Simulation summary

[DFT-PBEsol] O8 P2 Sr1 Zr1 in P-3m1: wavenumber of the lowest-lying optical phonon at the Brillouin zone centre (negative if imaginary) = -53.14 cm-1, direction-averaged optical dielectric constant = 3.203, n_avg (long-wavelength limit, mean over directions) = 1.790, birefringence n_∥ − n_⊥ relative to the optic axis = -0.005